Simulation summary

cubic CoSi [No. 198], random vacancies on the Si sublattice, 3.1 per 100 lattice sites, i.e. 6% of the Si sublattice, ferromagnetic initialization / DFT-PBEsol / rough proportion of the projected density of states (PDOS) at the Fermi energy due to cobalt 96 % / rough proportion of the projected density of states (PDOS) at the Fermi energy due to silicon 4 %
tetragonal WSi2 [No. 139], random vacancies on the W sublattice, defect-to-lattice-site ratio 3.2:100, corresponding to 10% of the tungsten positions / r2SCAN on PBEsol geometries / rough proportion of the projected density of states (PDOS) at the Fermi energy due to tungsten 75 % / rough proportion of the projected density of states (PDOS) at the Fermi energy due to silicon 25 %
orthorhombic IrSi [No. 62], random vacancies on the Si sublattice, defect-to-lattice-site ratio 12.0:100, corresponding to 24% of the silicon positions / r2SCAN on PBEsol geometries (remark: a cell changed shape, which a film might not allow) / rough proportion of the projected density of states (PDOS) at the Fermi energy due to silicon 8 % / rough proportion of the projected density of states (PDOS) at the Fermi energy due to iridium 92 %
a-TiC, quenched from the melt / r2SCAN on PBEsol geometries (remark: some light atoms bonded to each other; not fully relaxed; a learned potential made the glass) / approximate relative weight of Ti states in the projected DOS at EF 91 % / approximate relative weight of C states in the projected DOS at EF 9 %
cubic ZrN [No. 225], random distribution of Cl on the N sublattice, defect-to-lattice-site ratio 12.0:100, corresponding to 24% of the nitrogen positions / r2SCAN on PBEsol geometries / rough proportion of the projected density of states (PDOS) at the Fermi energy due to zirconium 87 % / rough proportion of the projected density of states (PDOS) at the Fermi energy due to nitrogen 11 % / rough proportion of the projected density of states (PDOS) at the Fermi energy due to chlorine 2 %
tetragonal W5Si3 [No. 140], random distribution of Si on the W sublattice, defect-to-lattice-site ratio 6.2:100, corresponding to 10% of the tungsten positions / r2SCAN on PBEsol geometries / rough proportion of the projected density of states (PDOS) at the Fermi energy due to silicon 4 % / rough proportion of the projected density of states (PDOS) at the Fermi energy due to tungsten 96 %
a-Rh65Al35, quenched from the melt / r2SCAN on PBEsol geometries (remark: a learned potential made the glass) / approximate relative weight of Rh states in the projected DOS at EF 99 % / approximate relative weight of Al states in the projected DOS at EF 1 %
ZrSi2 [Cmcm], randomly placed Zr vacancies, 2.9 per 100 lattice sites, or 9% of the Zr sites / r2SCAN on PBEsol geometries / rough proportion of the projected density of states (PDOS) at the Fermi energy due to zirconium 62 % / rough proportion of the projected density of states (PDOS) at the Fermi energy due to silicon 38 %
cubic NiAl [No. 221], C atoms randomly occupying interstitial sites, 6.1 per 100 host sites, initial site from a DFT search / r2SCAN on PBEsol geometries (remark: the interstitials may not be on their most stable site; many interstitials left their starting site; a cell changed shape, which a film might not allow; not fully relaxed) / rough proportion of the projected density of states (PDOS) at the Fermi energy due to nickel 88 % / rough proportion of the projected density of states (PDOS) at the Fermi energy due to aluminum 8 % / rough proportion of the projected density of states (PDOS) at the Fermi energy due to carbon 4 %
Ta2N [P-3m1], randomly placed Cu atoms on Ta sites, 3.0 per 100 lattice sites, or 5% of the Ta sites / r2SCAN on PBEsol geometries / rough proportion of the projected density of states (PDOS) at the Fermi energy due to tantalum 92 % / rough proportion of the projected density of states (PDOS) at the Fermi energy due to nitrogen 6 % / rough proportion of the projected density of states (PDOS) at the Fermi energy due to copper 2 %
a-YSi, quenched from the melt / r2SCAN on PBEsol geometries (remark: a learned potential made the glass) / approximate relative weight of Y states in the projected DOS at EF 87 % / approximate relative weight of Si states in the projected DOS at EF 13 %
cubic Al [No. 225], O atoms randomly occupying interstitial sites, defect-to-lattice-site ratio 5.8:100 / r2SCAN on PBEsol geometries / rough proportion of the projected density of states (PDOS) at the Fermi energy due to aluminum 95 % / rough proportion of the projected density of states (PDOS) at the Fermi energy due to oxygen 5 %